DFT results

At the r2SCAN ΔSCF on r2SCAN+rVV10 geometries level, a surface Hf atom (bonded to 5 O and N, and to N of the adsorbate; 1.1 Å below the adsorbate-free surface's top heavy atom) beside intact adsorbed Hf(NMe2)4 on aminated monoclinic HfO₂(001) slab with 3.8 NH₂ and 3.8 OH per nm², both in bridge sites (coverage 0.95 per nm²) (remark: its lab check passed, but had no case like this; the surface is metastable, as it has a lower form; at best metastable, as a reacted form is lower; less sure for a transition metal in a compound) shows an initial-state term of ΔE_B(Hf 4f7/2) relative to the substrate line of -0.04 eV.